Calculated properties

elementary step AlH(CH$_{3}$)$_{2}$Br* + TiBr$_{3}$* → Ti(CH$_{3}$)Br$_{3}$* + AlH(CH$_{3}$)Br* on the Al-terminated (110) surface of γ-TiAl by rev-vdW-DF2 (remark: this method missed its lab check; a bond is so stretched that an adsorbate may be little more than its pieces; the path may rise further; the barrier may be far too high, as the path may not begin at the reactant's lowest pose; only an estimate, as no saddle converged) → E$_{a}$ relative to separately adsorbed reactants 0.37 eV
Mg-doped InAs (F-43m, 6.25% of In sites substituted, 1.1×10²¹ cm⁻³), ordered neutral dopants, r2SCAN+rVV10 lattice parameters of the pristine host, spin-orbit coupling neglected by TASK on r²SCAN geometries (remark: not checked against measurements) → doping-induced valence band edge shift (aligned at the host cores) 0.043 eV, spectral weight retained by the valence band edge 99 %, projection of the VBM state onto Mg 0.4 %, ΔE$_{C}$ on doping (host-core aligned) 0.234 eV, retained spectral weight at the conduction band minimum (CBM) 95 %, CBM weight on Mg 0.8 %
bare W(110), C atom (in C4H10AlO; bonded to 3 H and Al) of reacted AlMe2(OiPr) (split into C4H10AlO (on W) and CH3 (on W)), coverage 0.88 per nm² by RPBE ΔSCF on r²SCAN+rVV10 geometries (remark: its lab check passed, but had no case like this; other products may be lower; a charge-transfer final state, so the main line may lie higher) → C 1s core-level binding energy relative to E$_{F}$ (calibrated against one experimental peak) 283.74 eV
F_Se + V_Se (same atomic plane) in a free-standing 2H-WSe$_{2}$ ML by HSE06 (remark: the same atoms are lower as another defect; such values missed their lab check) → ε(+/0) − E$_{v}$ 0.77 eV, E$_{c}$ − ε(+/0) 1.30 eV, (+1/0) charge transition level relative to the vacuum level -4.70 eV, ε(0/-) − E$_{v}$ 1.67 eV, E$_{c}$ − ε(0/-) 0.41 eV, (0/-1) charge transition level relative to the vacuum level -3.81 eV
the gas-phase reaction SiMe2Cl2 + NH3 → SiMe2Cl(NH2) + HCl by ωB97M(2)//PBE0-D3(BJ) (remark: not checked against measurements; the barrier from the reactants' complex may be much higher) → ΔH‡ (298 K), one step, relative to separated reactants 44.7 kJ mol⁻¹
SiBrCl$_{3}$(ads) → SiBrCl$_{2}$(ads) + Cl(ads) on Si-terminated Mo$_{5}$Si$_{3}$(110) by harmonic transition-state theory on rev-vdW-DF2 (remark: this method missed its lab check on barriers) → decadic logarithm of the forward rate coefficient in s⁻¹ at 200 °C 7.1, decadic logarithm of the forward rate coefficient in s⁻¹ at 300 °C 8.0, decadic logarithm of the forward rate coefficient in s⁻¹ at 400 °C 8.7, 300 °C reverse rate constant per site at unit coverages, log10(k/s⁻¹) -5.9, log10 of the reaction probability per gas-surface collision at 300 °C -5.1
gas-phase dissociation SiEt(OMe)⁻ → SiEt + OCH3⁻ by ωB97M-V//ωB97X-D3(BJ) (remark: not checked against measurements) → dissociation energy (T = 0 K) 3.33 eV
orthorhombic Si2 Ti1 [Fddd, #70], P bound to the Ti vacancy, P coordinated by 7 Si and 4 Ti, one Si atom displaced from its own site onto the Ti sublattice by r2SCAN (remark: not checked against measurements; a lower, broken-up form of the interstitial isn't counted) → binding energy of interstitial phosphorus to the vacancy excluding ZPE (positive for attraction) 2.12 eV, binding energy E$_{b}$ between the vacancy and the P interstitial (zero-point vibrations included, positive if binding is favourable) 2.13 eV